Simulation summary

Ag$_{3}$P$_{2}$S$_{8}$ (space group P$\bar{3}$m1, No. 164); r²SCAN+rVV10; site-resolved magnetic moment (Ag): 0.25 Bohr magnetons